compound; space group; experiment; functional; calculated band gap [eV]
Pb2HfO6; Pbcn; -; HSE06; 2.04
GaIr; P2₁3, No. 198; -; HSE06; 0.06
ThAu2InAl; Pnma; -; r2SCAN; 0.00
RuCaBa₂O₆; Fm3̄m, No. 225; -; r2SCAN; 0.00
GeSbO₇As; P1̄, No. 2; -; G0W0 with spin-orbit coupling; 5.41
V₅S₆; P3̄1c, No. 163; -; HSE06; 0.50
Co₂As₂O₇; P2₁/c, No. 14; -; r2SCAN; 1.12
NiMn₄Sb₄; P6₃/mmc, No. 194; -; r2SCAN; 0.00
AgPt₆Hf; R3̄m, No. 166; -; r2SCAN; 0.00
ZrYAs₂; Fd3̄m, No. 227; -; r2SCAN; 0.00
Re₃WZr₂; R3̄, No. 148; -; r2SCAN; 0.00
Ac₂Si₂S₇; P2₁/c, No. 14; -; HSE06; 3.64
Ta2WMo2O14; P-1; -; HSE06; 3.48
AuYO₂; R3̄m, No. 166; -; HSEsol; 3.44
PbO; P4/nmm, No. 129; band gap = 1.9 eV (litharge (α, tetragonal)); HSE06; 2.60
Mg₂Sb₃I; C2/c, No. 15; -; r2SCAN+rVV10; 1.68